Calculated properties

When HfF₄(CO) → HfF₃(CO) + F (gas phase) is calculated with CCSD(T)//ωB97X-D3(BJ) (remark: not checked against measurements), the bond dissociation energy at 0 K is 6.76 eV.
When the gas-phase dissociation ZnMe(SiCl3) → ZnMe + SiCl3 is calculated with CCSD(T)//ωB97X-D3(BJ) (remark: not checked against measurements), the bond dissociation energy at 0 K is 3.19 eV.
When the gas-phase dissociation CrCp(CO)2(NO) → CrCp(CO)2 + NO is calculated with ωB97M-V//ωB97X-D3(BJ) (remark: not checked against measurements; far from the other functionals; the double hybrid and the other functionals disagree), the bond dissociation energy at 0 K is 2.10 eV.
When the gas-phase dissociation VPhCl3 → VPhCl2 + Cl is calculated with PBE0-D3(BJ)//ωB97X-D3(BJ) (remark: not checked against measurements), the bond dissociation energy at 0 K is 3.36 eV.
We ran r2SCAN-D4//ωB97X-D3(BJ) on the gas-phase dissociation BMe2(Me-amd) → BMe2 + Me-amd (Me-amd: N,N'-dimethylacetamidinato) (remark: not checked against measurements) and found that its bond dissociation energy at 0 K is 4.76 eV.
We ran r2SCAN-D4//ωB97X-D3(BJ) on the gas-phase dissociation Sb(OH)(OiPr)2 → Sb(OH)(OiPr) + OiPr (remark: not checked against measurements) and found that its bond dissociation energy at 0 K is 3.21 eV.
When the gas-phase dissociation SeCl(NHtBu) → SeCl + NHtBu is calculated with CCSD(T)//ωB97X-D3(BJ) (remark: not checked against measurements), the bond dissociation energy at 0 K is 2.58 eV.
When the gas-phase dissociation PMe2(NEtMe) → PMe2 + NEtMe is calculated with r2SCAN-D4//ωB97X-D3(BJ) (remark: not checked against measurements), the bond dissociation energy at 0 K is 2.59 eV.
When the gas-phase dissociation Hf(GeH3)(NMe2)3 → Hf(GeH3)(NMe2)2 + NMe2 is calculated with B2GP-PLYP-D3(BJ)//ωB97X-D3(BJ) (remark: not checked against measurements), the bond dissociation energy at 0 K is 4.52 eV.
When the gas-phase dissociation Sn(hmds)(OH) → Sn(OH) + hmds (hmds: bis(trimethylsilyl)amido) is calculated with ωB97M-V//ωB97X-D3(BJ) (remark: not checked against measurements), the bond dissociation energy at 0 K is 3.52 eV.
We ran r2SCAN-D4//ωB97X-D3(BJ) on the gas-phase dissociation YH(NMe2)2 → Y(NMe2)2 + H (remark: not checked against measurements) and found that its bond dissociation energy at 0 K is 2.95 eV.
We ran B2GP-PLYP-D3(BJ)//ωB97X-D3(BJ) on the gas-phase dissociation WOCl4(thf) → WCl4(thf) + O (thf: tetrahydrofuran) (remark: not checked against measurements) and found that its bond dissociation energy at 0 K is 6.27 eV.
We ran PBE0-D3(BJ)//ωB97X-D3(BJ) on the gas-phase dissociation VH(vinyl)3 → V(vinyl)3 + H (remark: not checked against measurements) and found that its bond dissociation energy at 0 K is 1.85 eV.
When the gas-phase dissociation Al(OEt)3 → Al(OEt)2 + OEt is calculated with CCSD(T)//ωB97X-D3(BJ) (remark: not checked against measurements; a structure keeps a stray imaginary mode), the bond dissociation energy at 0 K is 4.98 eV.
We ran PBE0-D3(BJ)//ωB97X-D3(BJ) on the gas-phase dissociation AsCl2(OiPr) → AsCl2 + OiPr (remark: not checked against measurements) and found that its bond dissociation energy at 0 K is 3.10 eV.
When the gas-phase dissociation Cr(CO)4(CNMe) → Cr(CO)4 + CNMe (CNMe: methyl isocyanide) is calculated with PBE0-D3(BJ)//ωB97X-D3(BJ) (remark: not checked against measurements), the bond dissociation energy at 0 K is 1.96 eV.